Task: estimate the optB88-vdW//rev-vdW-DF2 result for the bond-breaking step RuF₅* → RuF₄* + F* on aluminum-precovered ruthenium (0001), 13.8 Al nm⁻² (A = 1.02 nm²) (remark: the same calculation in rev-vdW-DF2 missed its lab check on clean surfaces' barriers; further bonds break past the saddle).
Answer: energy of the transition state relative to the gas-phase reactant -6.97 eV and energy of the transition state less that on the clean surface, both relative to the gas -2.74 eV

Q: What does ωB97X-D3(BJ) give for the gas-phase reaction Mo(CO)5 + SiH(OSiH3)3 → MoH(Si(OSiH3)3)(CO)5 (second reactant: a molecular model of a hydride; surface modeled: silica) (remark: the bond is only partly broken in the product)?
A: The reaction entropy at 298 K and 1 bar is -178.0 J/(mol K) and the zero-point contribution to the reaction enthalpy is 2.9 kJ/mol.

Task: estimate the HSE06-D3(BJ)//r2SCAN+rVV10 with a ωB97M-V cluster correction result for the reaction O-H* + ZrCp(NMe2)3 → O-Zr(NMe2)3* + CpH (first ligand exchange) on α-cristobalite SiO₂(101) surface with 4.9 single silanol groups/nm² (simulation cell of area 1.63 nm²) (remark: r2SCAN+rVV10 missed its lab check on barriers; a barrierless path may exist; a higher saddle may lie on the way; includes a rearrangement after desorption).
Answer: overall barrier (largest rise from any state to a later one, desorption included) 1.03 eV

Q: What does rev-vdW-DF2//r2SCAN+rVV10 give for the ligand transfer O* + COF2 → O-COF* + F*, which hands F to a top Al atom (originally bonded to 3 O) on adsorbate-free α-Al₂O₃(0001) (cell area 1.37 nm²) (remark: not checked against measurements; a barrierless path may exist; a higher saddle may lie on the way; the saddle covers only a later part of the step; the saddle covers only part of the step)?
A: The reverse barrier is 1.21 eV.

Q: What does RPBE//r2SCAN+rVV10 give for the removal of one surface atom as HfBr4(g) on rearranged form of bare monoclinic HfO2(001), after adsorbing 11.4 HBr per nm² (1.05 nm² cell) (remark: not checked against measurements; a rebuilt layer, which a real surface needn't reach; an upper bound)?
A: The removal energy (at the easiest site found, with any ligands taken from the surface) is 0.26 eV.

Task: estimate the HSE06-D3(BJ)//r2SCAN+rVV10 result for the reaction CH3* + H* → CH4(g) (recombinative desorption) at two bonded surface atoms (Al-CH3 and As-H) on otherwise adsorbate-free AlAs(110) (simulation cell of area 1.36 nm²) (remark: its k-points omit Γ, so the gap may be too wide).
Answer: lowest unoccupied level of the slab (after the step, with any gaseous product gone, relative to vacuum) -3.80 eV

Task: estimate the ωB97X-D3(BJ) result for gaseous Al(CH3O)2(CH3).
Answer: dipole moment 1.18 D

Q: What does BEEF-vdW on rev-vdW-DF2 geometries give for an ordered monolayer of the phosphonic acid C12H11O3P (R-PO(OH)2 → RPO3H* + ½ H2, R = biphenyl-4-yl) on clean cobalt (0001) surface (3.81 molecules/nm², 2 per cell) (remark: not checked against measurements)?
A: The reaction energy per molecule (from the uncoated surface and the gas, negative if favourable) is -1.67 eV and the work function of the uncoated surface is 5.14 eV.

Q: What does DD-PBE0 on HSE06 geometries give for the (Bi_{Si} + Zn_{Si}) complex in Si (charge 0, spin 1/2, about Cs symmetry, nucleus: Zn with 3 Si at 2.33 to 2.44 Å and 1 Bi at 2.66 Å, part of the defect, 2.44 Å from the atom with the most spin) (remark: probably depends on the cell's size)?
A: The quadrupole coupling eQVzz/h of ⁶⁷Zn is -34.1 MHz and the net spin on the atom (in its Voronoi cell) is 0.096 electrons.

Q: What does r2SCAN+rVV10 give for the removal of one surface atom as GaBr3(g) on initially bare (101̄0)-oriented GaN after a surface uptake of 9.1 × 10¹⁴ HBr/cm² (cell area 0.99 nm²) (remark: not checked against measurements; a rebuilt layer, which a real surface needn't reach; an upper bound)?
A: The removal energy (at the easiest site found, with any ligands taken from the surface) is 0.69 eV.

Q: What does PBE0-D3(BJ)//ωB97X-D3(BJ) give for the reactant complex of the gas-phase ligand exchange Ru(MeCp)2 + Al(CH3)3 → Ru(MeCp)(CH3) + Al(MeCp)(CH3)2 (multiplicity = 1) (remark: not checked against measurements)?
A: The enthalpy at 298 K relative to the separated reactants is -25.1 kJ/mol.

Task: estimate the DFT-LDA result for Hf₀.₇₅Zr₀.₂₅O₂ with the monoclinic P21/c structure, Ba acceptors on 6.25% of the cation sublattice, O-site vacancies (3.12%) providing charge compensation (zero pressure, one Hf₂₃Zr₇Ba₂O₆₂ SQS).
Answer: mean static permittivity (at fixed strain) 18.3, lowest principal static permittivity (at fixed strain) 15.2, middle principal static permittivity (at fixed strain) 19.7 and highest principal static permittivity (at fixed strain) 20.1